First-principles data

tetragonal GaMoTa (space group I4mm, tetragonal) | r2SCAN meta-GGA | lattice parameter a: 3.362 Å | cell parameter along the c axis: 8.578 Å | crystallographic density D_x: 11.87 g/cm³ | mean nearest-neighbour (NN) spacing: 2.755 Å
orthorhombic CoCu5 (space group Cmmm, orthorhombic) | r2SCAN meta-GGA | lattice parameter a: 3.618 Å | unit cell dimension b: 10.62 Å | cell parameter along the c axis: 3.591 Å | crystallographic density D_x: 9.063 g/cm³ | mean nearest-neighbour (NN) spacing: 2.522 Å
orthorhombic AgCuZn2 (space group Pmm2, orthorhombic) | r2SCAN meta-GGA | lattice parameter a: 2.846 Å | unit cell dimension b: 4.364 Å | cell parameter along the c axis: 4.535 Å | crystallographic density D_x: 8.911 g/cm³ | mean nearest-neighbour (NN) spacing: 2.631 Å
monoclinic ClHK2O (space group P2_1/m, monoclinic), uniaxial strain ∥ [001]: +1% | r2SCAN meta-GGA | lattice parameter a: 6.395 Å | unit cell dimension b: 4.188 Å | cell parameter along the c axis: 8.244 Å | crystallographic density D_x: 2.062 g/cm³ | mean nearest-neighbour (NN) spacing: 2.024 Å | shortest Cl nearest-neighbour distance: 2.908 Å
tetragonal Cu2MgRh (space group P4/mmm, tetragonal) | r2SCAN meta-GGA | lattice parameter a: 3.698 Å | cell parameter along the c axis: 3.868 Å | crystallographic density D_x: 7.982 g/cm³ | mean nearest-neighbour (NN) spacing: 2.615 Å
tetragonal AlInSrTe4 (space group P4/nbm, tetragonal) | r2SCAN meta-GGA | lattice parameter a: 8.430 Å | cell parameter along the c axis: 7.053 Å | crystallographic density D_x: 4.902 g/cm³ | mean nearest-neighbour (NN) spacing: 2.795 Å | average nearest-neighbor distance around Te (CN = 2): 2.731 Å
orthorhombic BFSe (space group Amm2, orthorhombic) | HSE06+D3 | lattice parameter a: 3.172 Å | unit cell dimension b: 6.956 Å | cell parameter along the c axis: 5.674 Å | crystallographic density D_x: 2.886 g/cm³ | mean nearest-neighbour (NN) spacing: 1.527 Å | average F nearest-neighbor distance: 1.314 Å
orthorhombic Ta2V3 (space group Fmmm, orthorhombic), at 8 GPa | r2SCAN meta-GGA | lattice parameter a: 3.135 Å | unit cell dimension b: 4.488 Å | cell parameter along the c axis: 20.87 Å | crystallographic density D_x: 11.64 g/cm³ | mean nearest-neighbour (NN) spacing: 2.521 Å | shortest Ta nearest-neighbour distance: 2.664 Å